CuAgAl2Br8 (C2)
functional: mBEEF
remark: doubtful
hole conductivity effective mass (directional harmonic mean): 6.192 m_e

La3NOS2 (C2/m)
functional: DFT-r2SCAN
formation enthalpy: -2.67 eV atom⁻¹

BaVNiAs2 (I-4m2)
functional: SevenNet-0 (machine-learned potential)
lowest zone-center optical phonon frequency (negative if imaginary): 69.57 cm^-1

Zr3IrGa5 (P-62m)
functional: DFT (LDA)
formation enthalpy: -0.74 eV atom⁻¹

NaFeO6Br (P312)
functional: PBEsol+DMFT
largest long-lived d-shell local moment in the paramagnetic state: 1.939 μ_B
largest instantaneous d-shell moment m_inst: 2.280 μ_B

CuAgGe2N2O2 (Pm)
functional: DFT-HSE06
calculated energy band gap: 2.24 eV

ZrSnSi2CGe3 (Cm)
functional: PET-MAD-S 1.6 (machine-learned potential)
bulk modulus K: 80 GPa

SrCa4Mg (P4/mmm)
functional: DFT-PBEsol
elastic constant C33: 19.85 GPa
elastic constant C44: 14.00 GPa
direction-averaged Drude plasma frequency: 3.255 eV
ωp (basal plane): 3.483 eV
Drude plasma energy ħω_p along the c axis: 2.743 eV
(ρλ)_avg over directions: 17.27 10⁻¹⁶ Ω m²

CdHg2Mn2O5 (R3m)
functional: CHGNet 0.3.0 (machine-learned potential)
lowest zone-center optical phonon frequency (negative if imaginary): 25.19 cm^-1

TiSiC2 (R3m)
functional: DFT-PBEsol
elastic constant C13: 102.1 GPa
elastic constant C33: 372.8 GPa
elastic constant C44: 23.44 GPa
Voigt-Reuss-Hill Poisson ratio ν_VRH: 0.349

InAl4Sb4As (R3m)
functional: PET-OMat-S (machine-learned potential)
Voigt–Reuss–Hill shear modulus: 25.42 GPa
E_VRH: 64.82 GPa
elastic constant C11: 84.43 GPa
elastic constant C12: 30.33 GPa
elastic constant C13: 26.65 GPa
elastic constant C33: 96.47 GPa

SrCaMgPSb (Cmc21), on the lattice of SrCaMgAsSb
functional: DFT-HSE06
calculated lowest direct bandgap: 1.716 eV